Computed values

[r²SCAN] tetragonal AuKC2 in P4/mmm, (110) surface, 14.9 Å film: E_vac − E_VBM = 4.99 eV
[r²SCAN] alpha-silver vanadium trioxide, (001) surface, 5.3 Å film: E_vac − E_VBM = 7.20 eV
[PBEsol] Th2N2Se in P-3m1, (11-20) surface, 6.0 Å film: E_vac − E_VBM = 3.84 eV
[r²SCAN] rhombohedral ordered CdSe0.75Te0.25 in R3m, (11-20) surface, 6.6 Å film: E_vac − E_VBM = 5.76 eV
[TPSS] SrCO3 in P21/m, (010) surface, 7.6 Å film: E_vac − E_VBM = 5.82 eV
[r²SCAN] BiHgAs, film with its surfaces parallel to the (11-20) planes, about 8 Å thick, with Cd for the outermost Hg: E_vac − E_VBM = 4.17 eV
[PBEsol] rhombohedral RbBS2 in R-3c, (11-20) surface, 7.9 Å film: E_vac − E_VBM = 4.06 eV
[r²SCAN] rhombohedral HgMnRb2Cl6 in R-3, (10-10) surface, 8.4 Å film (remark: not the ground state): E_vac − E_VBM = 5.57 eV
[LDA] orthorhombic Al3GaInSb5 in Imm2, (010) surface, 4.4 Å film: E_vac − E_VBM = 5.10 eV
[HISS] Mo4AlS8 in I-4m2, (001) surface, 4.8 Å film (remark: doubtful: this k-mesh is coarse for a metal): E_vac − E_VBM = 5.72 eV
[PBEsol] monoclinic B4PAs2Sb in Cm, (010) surface, 6.8 Å film: E_vac − E_VBM = 5.27 eV
[EV93] Pb4SnS5 in I4/m, (110) surface, 13.1 Å film: E_vac − E_VBM = 3.95 eV
[SCAN] ordered GeSe0.5Te0.5, two-dimensional crystal (remark: doubtful): E_vac − E_VBM = 4.29 eV
[HSEsol] YLi3As2, film with its surfaces parallel to the (10-10) planes, about 11 Å thick (on the ordered crystal's own axes), with Ag for the outermost Li: E_vac − E_VBM = 5.11 eV
[r²SCAN] layered perovskite TiLaNaO4, (100) surface, 5.6 Å film: E_vac − E_VBM = 4.63 eV
[PBEsol+D3] monoclinic GaIn3PAs3 in Cm, (010) surface, 6.3 Å film: E_vac − E_VBM = 5.02 eV